{"compound": "AgCaSeCl", "space_group": "No. 166", "method": "HSEsol", "computed smallest direct gap [eV]": 2.485}